DFT results

crystal	symmetry	system	theory	remark	lowest principal value of the defect elastic dipole, q = +1, Fermi energy at the valence-band maximum (expansion positive) [eV]	intermediate principal component of the defect elastic dipole in charge state +1, Fermi energy at the valence-band maximum, positive for a defect that expands the host [eV]	maximum principal elastic dipole, charge +1, EF − E_VBM = 0 (positive for expansion) [eV]
4H-SiC	P63mc	complex of Mg on the Si site and S on the C site (MgSi–SC), energetically preferred configuration in each charge state	r2SCAN	not checked against measurements	13.8	22.9	29.4